First-principles data

C12H8Br2AuN4 (space group P-1), pressure: 5 GPa / HSE06+D3(BJ) / volume per atom 10.3 Å³/atom
GaInAg4 (space group Cmcm), under biaxial strain of -1% in the (100) plane / PET-OMAD-S (machine-learned potential) / volume per atom 17.3 Å³/atom
C2H6Cd (space group P21/c), constrained to the C2H6Zn lattice / r²SCAN+D3(BJ) / calculated minimum direct band gap 4.003 eV
Cd3Pt3La2 (space group Amm2) / optB88-vdW / ΔE_f -0.69 eV atom⁻¹